{"formula": "cubic Rh7Ga", "sg": "Fm-3m", "case": "uniaxial strain ε = +2.4% along [001]", "xc": "r²SCAN", "remark": "without LO-TO splitting", "highest phonon wavenumber at q = 0 (without LO–TO splitting) [cm^-1]": 259}
{"formula": "NaLiSrSe2", "sg": "P3m1", "xc": "RS-DDH", "calculated energy gap [eV]": 4.24}
{"formula": "tetragonal Co2Al3", "sg": "I4/mmm", "xc": "DFT-LDA", "net magnetization [μB per atom]": 0.12}
{"formula": "hexagonal Ni2GeSb", "sg": "P-6m2", "xc": "r2SCAN+rVV10", "enthalpy of formation [eV/atom]": -0.24}
{"formula": "monoclinic Cd3FeCu2O6", "sg": "C2/m", "xc": "GGA-PBEsol", "enthalpy of formation [eV/atom]": -0.82}
{"formula": "TaPt2Ni", "sg": "I-4m2", "xc": "EAM (force field)", "bulk modulus K [GPa]": 227}
{"formula": "WTlOIBr3", "sg": "Cm", "xc": "HSE", "calculated energy gap [eV]": 0.00}
{"formula": "trigonal MnBiSbO6", "sg": "P312", "xc": "HSE", "net magnetization [μB per atom]": 0.56}
{"formula": "rhombohedral Rb4BeAs2", "sg": "R-3m", "case": "in the unit cell of Cs4BeAs2", "xc": "GGA-PBEsol", "remark": "doubtful", "average high-frequency dielectric constant": 4.859, "mean long-wavelength refractive index": 2.204}
{"formula": "orthorhombic TiW2TaSi4", "sg": "Pmm2", "xc": "r²SCAN", "a [angstrom]": 3.021, "cell length b [angstrom]": 7.653, "lattice constant c [angstrom]": 5.212, "ρ [g/cc]": 9.768, "average nearest-neighbor distance [angstrom]": 2.557}
{"formula": "tetragonal BaSr2MgAg2", "sg": "I4mm", "xc": "PET-MAD-S 1.6 (machine-learned potential)", "transverse elastic wave velocity in the polycrystal [km/s]": 1.700, "Debye temperature derived from elastic moduli [K]": 175.6}
{"formula": "tetragonal SbSO", "sg": "I4/mmm", "case": "uniaxial strain ε = +1% along [110]", "xc": "PET-MAD-S 1.6 (machine-learned potential)", "remark": "without LO-TO splitting", "highest phonon wavenumber at q = 0 (without LO–TO splitting) [cm^-1]": 530}
{"formula": "HfTaW2Mo4", "sg": "P4/mmm", "xc": "GGA-PBEsol", "elastic constant C33 [GPa]": 437.0, "elastic constant C44 [GPa]": 93.00, "Poisson's ratio (Voigt–Reuss–Hill average)": 0.314, "isotropic aggregate VP [km/s]": 5.285, "transverse elastic wave velocity in the polycrystal [km/s]": 2.751, "Debye temperature derived from elastic moduli [K]": 362.8}
{"formula": "GaAl5As5Sb", "sg": "P3m1", "xc": "HSE", "remark": "doubtful: it includes the strain energy of another functional's geometry", "enthalpy of formation [eV/atom]": -0.52}
{"formula": "TiAu4", "sg": "I4/m", "xc": "r2SCAN+rVV10", "V/N [A^3/atom]": 16.7}
{"formula": "rhombohedral In3GaSe3S", "sg": "R3m", "xc": "optB86b-vdW", "V/N [A^3/atom]": 27.7}
{"formula": "Ta3Cu2", "sg": "I4/mmm", "xc": "GGA-PBEsol", "elastic constant C33 [GPa]": 304.1, "elastic constant C44 [GPa]": 81.65, "Poisson's ratio (Voigt–Reuss–Hill average)": 0.337, "isotropic aggregate VP [km/s]": 4.498, "transverse elastic wave velocity in the polycrystal [km/s]": 2.230, "Debye temperature derived from elastic moduli [K]": 300.1}
{"formula": "NaLi2LaBi2", "sg": "P-3m1", "xc": "sX-LDA", "remark": "doubtful: the gap is so narrow that the bands may be crossed or inverted", "calculated smallest direct gap [eV]": 0.909}
{"formula": "Ba2Pd3", "sg": "Immm", "xc": "GGA-PBEsol", "enthalpy of formation [eV/atom]": -0.54}
{"formula": "orthorhombic Al4P3As", "sg": "Amm2", "case": "-4.5% biaxial strain parallel to (010)", "xc": "GGA-PBEsol", "V/N [A^3/atom]": 19.9}
{"formula": "trigonal V2PdCuS4", "sg": "P-3m1", "xc": "DFT-LDA", "remark": "doubtful: it includes the strain energy of another functional's geometry", "enthalpy of formation [eV/atom]": -0.85}
{"formula": "tetragonal Ti3MoCuNi", "sg": "I4/mmm", "case": "-1% biaxial strain parallel to (110)", "xc": "HSE", "V/N [A^3/atom]": 14.4}
{"formula": "AgMgBi", "sg": "F-43m", "case": "at 3 GPa", "xc": "r²SCAN", "lowest ω_opt(Γ) (< 0 if imaginary) [cm^-1]": 127.2}
{"formula": "tetragonal YMoPb", "sg": "P4/nmm", "case": "in the unit cell of YMoGe", "xc": "HSE", "calculated energy gap [eV]": 0.00}
{"formula": "cubic MgZn3Se4", "sg": "P-43m", "xc": "r²SCAN", "average lattice thermal conductivity at room temperature [W/(m K)]": 13.45, "Tr(κL)/3 at room temperature with zero isotopic mass variance [W/(m K)]": 14.21}
{"formula": "CdIn2SiAs4", "sg": "I-42m", "xc": "r2SCAN+rVV10", "V/N [A^3/atom]": 25.9}
{"formula": "orthorhombic BaSrCu3O5", "sg": "Amm2", "case": "-1% biaxial strain parallel to (001)", "xc": "HSE", "near-Fermi-level density of states (DOS, window half-width ≈ 0.2 eV) [states/eV per atom]": 0.123, "strain energy [meV per atom]": -5.422, "mean in-plane stress σ∥ (positive = tensile) [GPa]": 3.962}
{"formula": "Hf2Al", "sg": "P-62m", "xc": "BLYP", "remark": "without LO-TO splitting", "highest phonon wavenumber at q = 0 (without LO–TO splitting) [cm^-1]": 300}
{"formula": "Ta4NbN5", "sg": "P-6m2", "xc": "HSE", "calculated energy gap [eV]": 0.00}
{"formula": "monoclinic AgAlSiTe2Se2", "sg": "C2", "xc": "r²SCAN", "remark": "doubtful", "electron band mass [m_e]": 0.63}
{"formula": "tetragonal CaAgCu", "sg": "P4/nmm", "xc": "MACE-MPA-0 (machine-learned potential)", "V/N [A^3/atom]": 21.8}
{"formula": "cubic Ba2SnBiO6", "sg": "Fm-3m", "xc": "BLYP", "near-Fermi-level density of states (DOS, window half-width ≈ 0.2 eV) [states/eV per atom]": 0.114}